## In1 Pd1 [R-3m]
r²SCAN+SOC results
resistivity times mean free path, ρλ (in the basal plane): 11.95 10⁻¹⁶ Ω m²
resistivity times mean free path, ρλ (along c): 7.801 10⁻¹⁶ Ω m²
energy relative to the P213 structure: 145.8 meV/atom

## In1 Pd2 Zn1 [Fm-3m]
HISS results
theoretical band gap: 0.00 eV

## Zn7S4TeSe2 [Cm]
hybrid DFT (HSE06) results
volume: 22.0 Å³ per atom

## Ga4As3Sb [P3m1]
DFT (r2SCAN) results
formation energy: -0.36 eV per atom

## Rb2NaCaF6 [Fm-3m], at 12 GPa
HISS results
remark: doubtful: a missing or small moment may come from starting with too little spin, or none
theoretical band gap: 0.00 eV

## ordered HgS0.25Se0.75 [R-3m]
DFT (r2SCAN) results
lowest optical phonon at the zone centre (negative if imaginary): -108.7 cm⁻¹

## In8P5Sb3 [Pm]
PET-OMAD-S (machine-learned potential) results
lowest optical phonon at the zone centre (negative if imaginary): 23.86 cm⁻¹

## Ag1 Ca1 Cu1 In1 [F-43m]
r²SCAN+SOC results
density of states within about 0.2 eV of the Fermi level: 0.425 states/eV per atom
mean Fermi velocity: 7.968 10⁵ m/s